Calculated properties

We ran HSE06 on Sb_Se in free-standing monolayer 2H-WSe2 (remark: such sites, shapes and spins missed their lab check) and found that its distance from the Sb atom to its nearest neighbour, W (charge -1) is 2.74 Å and its Bader charge of the Sb atom (charge -1) is -0.04 e.